Simulation summary

the SrCuMnTe<sub>3</sub>(010) surface in P2<sub>1</sub>/m (film thickness 8.3 Å) was studied in r2SCAN+rVV10 (remark: doubtful: it includes the strain energy of another functional's geometry), where its γ<sub>surf</sub> equals 0.52 J m-2.